rhenium (P6₃/mmc), free-standing wire, 0.77 nm across and running along [10-10],, 15 atoms/cell
functional: r²SCAN
fractional coordination loss 1 − ⟨Z⟩/Z_bulk of the ideal cut (neighbors within 3.29 Å): 34 %
proportion of under-coordinated atoms in the unrelaxed, as-cut geometry: 93 %

Au(111) (clean surface), ordered monolayer of the phosphonic acid C6H6F9O3P (R-PO(OH)2 → RPO3H* + ½ H2, R = 1H,1H,2H,2H-perfluorohexyl), 3.43 molecules/nm², 1 per cell
functional: optB88-vdW on rev-vdW-DF2 geometries
remark: not checked against measurements; without the herringbone reconstruction
reaction energy per molecule relative to the uncoated surface and gas-phase molecules (negative = favorable): -1.16 eV

gas-phase reaction MoCl5 + SiH3OH → Mo(OSiH3)Cl4 + HCl, second reactant: a molecular model of a lone silanol, in its smallest model; surface modeled: silica
functional: transition-state theory with Eckart tunneling on PW6B95-D3(BJ)//ωB97X-D3(BJ)
remark: not checked against measurements
log10 of the high-pressure-limit rate constant (cm³ molecule⁻¹ s⁻¹) at 100 °C: -16.5
log10 of the high-pressure-limit rate constant (cm³ molecule⁻¹ s⁻¹) at 200 °C: -16.2
log10 of the high-pressure-limit rate constant (cm³ molecule⁻¹ s⁻¹) at 300 °C: -16.0
log10 of the high-pressure-limit rate constant (cm³ molecule⁻¹ s⁻¹) at 400 °C: -15.8

layered hexagonal (held flat) AlN with Zn on 12.5% of the cation sites and Sn on 12.5% of the cation sites, stress-free, one quasi-random Al36Zn6Sn6N48 cell
functional: r²SCAN+rVV10
average Bader charge of Al: 2.52 e
average Bader charge of Sn: 2.17 e
average Bader charge of Zn: 1.15 e
average Bader charge of N: -2.30 e

HfO2/SiO2 on Si(110), interstitial H (charge +1; 2.4 Å into the amorphous HfO2 from the SiO2/HfO2 interface nearest the channel's lower face; nearest its centre are H at 0.0 Å, O at 1.0 Å and O at 2.3 Å) in a stack
functional: PBEsol on HSE06 geometries
remark: atoms' shifts narrowly missed their lab check; one small model of the interface
change in initial-state Hf 4f binding energy caused by the defect at one atom 2.7 Å from its centre: 0.57 eV
change in initial-state Si 2p binding energy caused by the defect at one atom 2.7 Å from its centre: 0.11 eV
change in initial-state O 1s binding energy caused by the defect at one atom 3.2 Å from its centre: 0.15 eV
change in initial-state O 1s binding energy caused by the defect at one atom 3.3 Å from its centre: 0.23 eV
change in initial-state Hf 4f binding energy caused by the defect at one atom 3.4 Å from its centre: 0.09 eV
change in initial-state Si 2p binding energy caused by the defect at one atom 3.5 Å from its centre: 0.21 eV

anatase titanium dioxide (I4₁/amd), Ti-site vacancy (VTi), total magnetic moment 1 μB for q = -1 and 0 μB for q = -2, metastable configuration at q = -2
functional: DD-r²SCAN
remark: one charge is never the lowest (negative U); the host also self-traps holes; such barriers missed their lab check, and real ones can be far lower
nonradiative hole capture barrier in the Marcus approximation, charge state -2 before capture: 0.14 eV

CdMg₃Te₄ (P-43m), substitutional Zr impurity at the Mg site (ZrMg), ordered structure, atoms exchanged with the bulk elements
functional: rev-vdW-DF2 with HSE06 band edges
remark: not checked against measurements
defect formation energy E^f for a mid-gap Fermi level: 1.69 eV
favored charge state for the Fermi level at the gap center: 1 e

Os (P63/mmc), N migration by the interstitial mechanism, at the highest saddle for diffusion in three dimensions, N next to 3 Os
functional: r²SCAN
vibrational quantum of N for the lower of two modes orthogonal to the reaction coordinate (rigid host): 98 meV
higher vibrational energy ħω of N perpendicular to the migration path (host atoms fixed): 100 meV

amorphous mixed oxide of indium, gallium and zinc in the atomic proportions 3:2:1, Zn atom (bonded to 5 O; 3.50 Å from the defect) at interstitial H (charge -1; as H on metal; nearest metals Ga at 1.7 Å, Zn at 1.7 Å, Ga at 2.4 Å, In at 2.9 Å and In at 2.9 Å)
functional: r²SCAN
remark: such values missed their lab check; a learned potential made the glass; usually not the lowest form at this charge
⁶⁷Zn quadrupole coupling C_Q (eQV_zz/h): 4.5 MHz
asymmetry parameter η of the electric field gradient tensor: 0.53

zinc-blende GaAs (F-43m), As on Ga's site next to interstitial H, charge 0, spin 1/2, about C3v symmetry, nucleus: As with 3 Ga at 2.45 to 2.46 Å and 1 As at 2.52 Å, with the most spin, mean of 3 alike
functional: HSE06
remark: this charge is never the stable one; the isotropic part lacks core polarization; in a test radical the isotropic part was over 25% off the all-electron value
arsenic-75 hyperfine tensor eigenvalue with the smallest absolute value: 70.8 MHz
⁷⁵As principal hyperfine coupling constant of intermediate magnitude: 71.9 MHz
principal HFCC A(⁷⁵As), greatest in magnitude: 265 MHz

MgO (Fm-3m), Sc on Mg's site next to Sc on Mg's site, charge +1, spin 1/2, about D2h symmetry, nucleus: Sc with 6 O at 2.11 to 2.17 Å, part of the defect and with the most spin, mean of 2 alike
functional: HSE06
remark: transition-metal guests' couplings missed their lab check; the orbital term is left out, and may be large
scandium-45 isotropic hyperfine constant: -51.5 MHz
(A∥ − a_iso)/2 for the ⁴⁵Sc nucleus: -20.9 MHz

substitutional N on an O site with added H near the amorphous Al₂O₃/amorphous InGaZnO₄ interface, distance from interface 1 into the amorphous InGaZnO₄: 0.2 Å
functional: HSE06
remark: one site in one model; the glass itself may hold the carrier; the passivant doesn't stay bonded at the defect; includes a wider rearrangement of the stack; an unsure charge correction; its depth differs with its charge; this method missed its lab check
+6/+5 CTL referenced to the VBM of amorphous InGaZnO₄: 1.87 eV